Calculated properties

crystal; case; functional; solute-to-nearest-Ni distance for the P solute [Å]; solute-to-nearest-Si distance for the P solute [Å]; P solute charge from Bader analysis [e]; Voronoi volume of the P solute [Å^3]
P substituting for Si at the Σ3 (111)[1-10] symmetric tilt boundary in fluorite NiSi2; most stable solute configuration, Γ = 1/0.88 atoms/nm²; r2SCAN meta-GGA; 2.32; 2.34; -0.61; 17.6